crystal, symmetry, functional, enthalpy of formation [eV atom⁻¹]
Ti3Mn3N, Fd-3m, DFT-r2SCAN, -0.7
RuCu, "P3̄m1, trigonal", DFT-r2SCAN, 0.0
Li2CaCrC2H2, P63/mmc, DFT-r2SCAN, -0.1
TiMnGe₂, "Pbam, orthorhombic", DFT-r2SCAN, -0.4
ScSe2, C2/m, DFT-r2SCAN, -1.6
Mg2Al2O5, Cmcm, DFT-r2SCAN, -3.2
Ta₂ON₂, "Ibca, orthorhombic", DFT-r2SCAN, -1.5
FeSn₄, "P4/mmm, tetragonal", DFT-r2SCAN, 0.1
Fe₁₁Mo₆O₃₂, "P4̄2m, tetragonal", r2SCAN+U, -1.7
Co2Sn2Ge, P-4c2, DFT-r2SCAN, 0.2
LiYTeS, P3m1, r2SCAN+rVV10, -1.7
Cs₃Na₂Al₃TiF₁₈, "R3m, rhombohedral", DFT-r2SCAN, -3.6
CuGa, "P3̄m1, trigonal", DFT-r2SCAN, -0.1
BaCo2GeO6, C2/c, r2SCAN+U, -1.9
Mn₃Co₄Al, "Im3̄m, cubic", DFT-r2SCAN, -0.2
W₂NiC₂, "Pnma, orthorhombic", DFT-r2SCAN, 0.2